First-principles data

SiC (#186), substitutional As on the Si site at the C core of the vacancy Frank partial, 4H, 1/4[0001] Burgers vector, ⟨11-20⟩ line, (0001) fault, lowest core configuration found, one defect per 12.3 Å of dislocation line by DFT-r2SCAN (remark: not checked against measurements) => (+1/0) transition level above the bulk valence band maximum for the defect at the dislocation core 1.38 eV